DFT-LDA predicts that HfMoO5 [I4mm] has a calculated band gap of 0.9 eV.

vdW-DF-cx gives TaNbSe5 [Cmcm] a formation energy of -0.1 eV/atom.

GGA-PBE gives YAl3O6 [R3] (ε_[0001] = +0.8%, uniaxial) a calculated smallest direct gap of 5.199 eV.

GGA-PBEsol gives Ni9Al2Ge [P4/mmm] (+2.25% biaxial (100) strain at constant perpendicular cell length) a largest spin moment on one atom of 0.252 μB, an energy relative to the unstrained cell of 14.70 meV/atom and a mean in-plane stress, positive in tension of 9.011 GPa.

mBJ predicts that Li4SrSe2I2 [P4/mmm] (ε_[110] = +2%, uniaxial) has a calculated band gap of 3.0 eV.

PBE+D3(BJ) predicts that CdHgAsF [P-6m2] has a density of states within about 0.2 eV of the Fermi level of 0.154 states/eV per atom and a mean Fermi velocity of 5.967 10⁵ m/s.

GGA-PBEsol gives zinc-blende Sn0.5Ge0.5 (under 4 GPa pressure) an enthalpy relative to the I-4m2 structure of 69.82 meV/atom.

PBE+D3(BJ) predicts that cubic CsHgCl3 [Pm-3m] (ε_[110] = +1.5%, uniaxial) (remark: without LO-TO splitting) has a highest zone-center phonon frequency of 221 cm-1.